In2GaAlAs4 [Cm]; GW (G0W0 from PBEsol); calculated smallest direct gap 0.873 eV
NaSbBr$_{4}$, 2D slab, constrained to the AgSbBr$_{4}$ lattice; PBEsol; calculated smallest direct gap 2.230 eV